Simulation summary

the gas-phase dissociative ionization e⁻ + BCl2(PH3) → BCl2⁺ + PH3 + 2 e⁻ | ωB97M-V//ωB97X-D3(BJ) (remark: not checked against measurements) | thermochemical threshold at 0 K: 8.04 eV
α-quartz SiO2 in P3221, S on O's site next to a vacancy of O, net spin 1 μB at charge -1 and 0 μB at charge -2, in a metastable form at charge -2 | HSE06 (remark: the same atoms are lower as another defect; one charge would lose its carrier to a band; such values missed their lab check) | relaxation energy in charge state -1, from the equilibrium geometry of charge state -2: 2.10 eV | mean number of phonons emitted (Huang–Rhys factor) on relaxing in charge state -1 from the charge -2 geometry: 58 | effective phonon frequency ħΩ for charge state -1 in the -1/-2 configuration coordinate diagram: 32 meV | relaxation energy in charge state -2, from the equilibrium geometry of charge state -1: 1.46 eV | mean number of phonons emitted (Huang–Rhys factor) on relaxing in charge state -2 from the charge -1 geometry: 31 | effective phonon frequency ħΩ for charge state -2 in the -1/-2 configuration coordinate diagram: 40 meV